Simulation summary

Task: estimate the rev-vdW-DF2 result for the reaction MoH2Cp2* → MoH2(Cp)* + (Cp)* on Si-terminated tetragonal MoSi2(112) (remark: this method puts whole depositions too far uphill; the surface itself rearranges).
Answer: surface reaction energy ΔE, each adsorbate in its own cell -1.40 eV

Q: What does HSE06 on r²SCAN geometries give for an In atom (bonded to 5 O; 3.92 Å from the defect) at an O vacancy (charge +2; the missing O was bonded to 1 In and 2 Zn; nearest metals In at 2.3 Å, Zn at 2.6 Å, Zn at 2.9 Å, Zn at 2.9 Å and Zn at 3.1 Å) in amorphous indium gallium zinc oxide with an atomic ratio of In:Ga:Zn = 1:3:6 (remark: such values missed their lab check, which had only other elements; a learned potential made the glass)?
A: The C_Q(¹¹⁵In) is 250 MHz.

Task: estimate the r²SCAN+rVV10 result for an N atom (bonded to 2 H and C, and to Zr of the surface; donating an H bond to O) of intact adsorbed aniline on clean monoclinic ZrO2(-111) surface (adsorbate coverage of 0.75 per nm²).
Answer: d_N-H 1.02 Å, d_N-C 1.43 Å, d(N–Zr_surf) 2.48 Å, H···O hydrogen-bond length (as donor) 2.20 Å and vertical offset Δz from the highest non-H atom of the pre-adsorption surface 1.2 Å

Q: What does rev-vdW-DF2 on r²SCAN+rVV10 geometries give for a defect-free freestanding 1H-WS2 monolayer with one N atom on it (at its deepest site) (remark: a lower state that displaces an atom of the sheet isn't counted)?
A: The M_tot (spin) is 1 μB.

Task: estimate the HSE06 result for a vacancy of P in zinc-blende GaP in F-43m (charge +2, spin 1/2, about C3v symmetry, nucleus: Ga with 3 P at 2.31 Å, 4.32 Å from the atom with the most spin) (remark: this charge is never the stable one; the isotropic part lacks core polarization).
Answer: ⁶⁹Ga principal hyperfine coupling constant (smallest in magnitude) 11.6 MHz, gallium-69 hyperfine parameter along the principal axis of second-strongest coupling 11.6 MHz and ⁶⁹Ga principal hyperfine coupling constant (largest in magnitude) 82.0 MHz

Task: estimate the RPBE//rev-vdW-DF2 result for the dissociation of SiIN(C(CH3)(NCH3))(CH3)* into SiN(C(CH3)(NCH3))(CH3)* and I* on Si-terminated CoSi2(111) (remark: not checked against measurements).
Answer: surface reaction energy ΔE, each adsorbate in its own cell -0.69 eV

Q: What does transition-state theory on HSE06-D3(BJ)//r²SCAN+rVV10 give for (cyclopentadienyl)tris(dimethylamido)hafnium adsorbed on a full inhibitor layer of acetic acid (bound by AcOH + NH2* → C2H3O2* + NH3; 4.3 per nm²), less one molecule per cell, on a-Si3N4 with 4.3 NH2/nm² and 4.3 NH/nm² (supercell area of 1.16 nm²) (remark: not checked against measurements; one patch of a glass that a learned potential made; the slab has a lower form; with estimated vibrations)?
A: The Arrhenius activation energy of molecular desorption at 250 °C is 0.81 eV, the log10 of the molecular desorption rate constant in s⁻¹ at 150 °C is 9.5, the log10 of the molecular desorption rate constant in s⁻¹ at 250 °C is 11.3 and the log10 of the molecular desorption rate constant in s⁻¹ at 350 °C is 12.6.

Q: What does LAK with a full core hole on r²SCAN geometries give for an O atom (neighbours Ga at 1.88 Å (which has 4 O), Zn at 1.94 Å (4 O), Zn at 2.14 Å (4 O), Zn at 2.20 Å (4 O)) in amorphous In-Ga-Zn oxide (In:Ga:Zn = 2:1:1) (defect-free, quenched sample 4, 1 eV broadening, energy scale calibrated to ZnO's measured peak) (remark: such values missed their lab check; a learned potential made the glass)?
A: The E_onset (O K-edge, σ = 0.25 Mb) is 531.95 eV, the normalized first moment of the O K-edge XAS spectrum over 528–548 eV is 538.48 eV, the O K-edge XAS peak position (1st of 2 peaks) is 534.1 eV and the O K-edge absorption peak energy (2nd of 2 peaks) is 543.2 eV.

Q: What does RPBE//rev-vdW-DF2 give for the reaction cyclo[C(CH(CH3)2)CH2CH2C(CH3)CHCH]* → cyclo[C(CH(CH3)2)CHCH2C(CH3)CHCH]* + H* on Ru(0001)?
A: The activation energy (Ea) relative to the adsorbed reactant state is 0.36 eV and the energy of the activated complex relative to the reactant in the gas phase is 0.43 eV.

Task: estimate the RPBE + Boltzmann transport with electron-phonon scattering result for D022 NbGa3 (remark: the same calculation in r2SCAN missed its lab check).
Answer: ρph along the a axis at 295 K 29.4 μΩ-cm, c-axis phonon-limited resistivity at 295 K 29.9 μΩ-cm, phonon-limited ρ (295 K, from direction-averaged σ) 29.6 μΩ-cm and EMFP at 295 K (ρλ product / phonon-limited resistivity) 16.9 nm

Task: estimate the optB88-vdW//rev-vdW-DF2 result for the surface step Rh(CH2CHCH2)3* + O* → Rh(CH2CHCH2)2(CH2CHCH)* + OH* on an Rh(111) slab carrying 5.1 preadsorbed O atoms per nm² (A = 1.57 nm²) (remark: the same calculation in rev-vdW-DF2 missed its lab check on clean surfaces' barriers; the clean surface's cell may differ in width).
Answer: transition-state energy relative to that on the clean surface, both referenced to the gas phase 0.35 eV

Task: estimate the LAK on r²SCAN geometries result for an O atom (bonded to 2 Ga and 1 Zn; 2.72 Å from the defect) at interstitial H (charge -1; as H on metal; nearest metals Zn at 1.6 Å, Zn at 2.0 Å, Zn at 2.6 Å, Ga at 3.1 Å and Ga at 3.2 Å) in InGaZnO4 (amorphous, low density, 5.53 g/cm³) (remark: such values missed their lab check; a learned potential made the glass; usually not the lowest form at this charge).
Answer: ¹⁷O quadrupolar coupling constant C_Q -4.92 MHz